DFT results

baddeleyite-type HfO2, W-La pair (W(Hf)–La(Hf)), charge -1, spin 1, about C1 symmetry, nucleus: Hf with 7 O at 2.05 to 2.26 Å, 3.4 Å from the atom with the most spin / PBEsol on HSE06 geometries / Voronoi spin population of the atom 0.009 electrons
4H-SiC (space group P63mc), Nb on Si's site, 4H polytype, charge -1, spin 1, on the quasi-cubic site of Si, about C3v symmetry, nucleus: Si with 4 C at 1.83 to 1.90 Å, 3.13 Å from the atom with the most spin, mean of 6 alike / HSE06 / Voronoi spin population of the atom 0.019 electrons / integrated s spin density inside the atomic PAW sphere 0.004 electrons / local p-channel spin population (PAW-sphere projection) 0.007 electrons